DFT results

* cobalt germanide (CoGe$_2$) in I4/mcm, #140, (101) facet, slab thickness = 7.5 Å: DFT-PBEsol surface energy γ 1.19 J m-2
* CaRuRhC2 in I-4m2, (100) surface, 7.4 Å film: SOGGA (remark: doubtful: it includes the strain energy of another functional's geometry) surface energy γ 1.71 J m-2
* intermetallic Pt$_5$Cu(110) surface in C2/m, #12, slab thickness = 10.7 Å: MEAM (force field) surface energy γ 2.02 J m-2
* strontium nickel arsenide (SrNiAs$_2$) in Cmcm, #63, (100) facet, slab thickness = 8.7 Å: DFT-PBEsol surface energy γ 0.93 J m-2
* Ge$_2$STe(110) surface in P2$_1$/m, #11, slab thickness = 6.6 Å: DFT-PBEsol surface energy γ 0.30 J m-2
* intermetallic CoPdNi$_2$(110) surface in P4/mmm, #123, slab thickness = 3.6 Å: DFT (r2SCAN) surface energy γ 2.11 J m-2
* FeCo5 in P4/mmm, (110) surface, 3.5 Å film: hybrid DFT (HSE06) (remark: doubtful: it includes the strain energy of another functional's geometry) surface energy γ 1.91 J m-2
* NbAuAl in I4mm, (100) surface, 8.9 Å film: WC (remark: doubtful: it includes the strain energy of another functional's geometry) surface energy γ 1.97 J m-2
* Ta2Pd in Fmmm, (001) surface, 12.8 Å film: rev-vdW-DF2 (remark: doubtful: it includes the strain energy of another functional's geometry) surface energy γ 3.54 J m-2
* intermetallic Mg$_6$Ga$_5$Al(001) surface in Immm, #71, slab thickness = 12.8 Å: DFT-PBEsol surface energy γ 0.75 J m-2
* sodium thorium phosphide (Na$_2$ThP$_2$) in P$\bar{3}$m1, #164, (11$\bar{2}$0) facet, slab thickness = 10.9 Å: r²SCAN-L (remark: doubtful: it includes the strain energy of another functional's geometry) surface energy γ 0.91 J m-2
* Y4N2STe2 in C2/m, (110) surface, 11.1 Å film: vdW-DF-cx (remark: doubtful: it includes the strain energy of another functional's geometry) surface energy γ 0.97 J m-2